Calculated properties

NbAg3 (P4/nmm); HSE06; lowest zone-centre optic mode frequency (negative when imaginary): 60.09 1/cm
GaAlAs2 (R-3m); PET-MAD-S 1.6 (machine-learned potential); lowest zone-centre optic mode frequency (negative when imaginary): 61.35 1/cm
MoPt2Zn (P4/mmm); vdW-DF-cx; cell volume per atom: 14.6 Å3/atom
YHfIr2 (P4/mmm); HSE06; N(E) within ~0.4 eV of E_F: 0.431 states/eV per atom